Simulation summary

NbNi2Al5 (I4/mmm), (100) slab, 5.9 Å film
functional: PBEsol
density of electronic states g(E) within roughly 0.2 eV on either side of the Fermi level: 0.459 states/eV per atom

Y3RhGa3Sn2, (10-10) thin film, about 12 Å thick (on the ordered crystal's own axes), with Pb for the outermost Sn
functional: SG4
density of electronic states g(E) within roughly 0.2 eV on either side of the Fermi level: 0.550 states/eV per atom